With PBEsol, we obtain for GeSi7C8 (space group Cm) a volume of 10.5 Å³ per atom.
With MACE-MPA-0 (machine-learned potential), we obtain for PbMn4SeTe4 (space group R3m) (remark: without LO-TO splitting) a highest zone-center phonon frequency of 187 cm⁻¹.
Calculations on a 2D form of H2 Mg1 O2 with PBEsol yield a mean in-plane Young's modulus of the sheet of 66.15 N/m.
With MACE-MPA-0 (machine-learned potential), we obtain for Al3GaO6 (space group R32) a volume of 9.0 Å³ per atom.